Calculated properties

* HfSiO4 (Cmmm), at 3 GPa: HSE06@PBE calculated band gap Eg 3.80 eV [lab value: HfSiO4 (amorphous) at ambient pressure: band gap 6.0 eV]
* Ge₇Ni₁₆V₆ (Fm-3m, No. 225): PBE net magnetic moment μ 0.32 Bohr magnetons per atom